DFT results

When Au<sub>4</sub>CuIn<sub>2</sub>Sn (Pmm2, no. 25) is calculated with PBE (remark: doubtful: the k-mesh, or the interpolation on it, may be too coarse), the DOS within ~0.2 eV of E<sub>F</sub> is 0.337 states/eV per atom.
When Mn<sub>3</sub>Ni<sub>3</sub>Ge<sub>2</sub> (Amm2, no. 38) is calculated with PBE, the cell volume per atom is 12.0 Å³/atom.
We ran PBEsol on Li<sub>4</sub>Mn<sub>4</sub>PAs<sub>3</sub> (Amm2, no. 38) and found that its mass density is 4.960 g cm⁻³, its mean NN distance is 2.434 angstrom, its cell parameter a is 3.659 angstrom, its cell length b is 7.303 angstrom, its unit-cell edge length c is 12.61 angstrom and its mean distance between the manganese site and the 4 closest atoms is 2.360 angstrom.
We ran PBE on HfSiO<sub>4</sub> (F-43m, no. 216) (lattice parameters set to GeSiO<sub>4</sub> values) (remark: doubtful) and found that its mean distance between the hafnium site and the 4 closest atoms is 1.826 angstrom.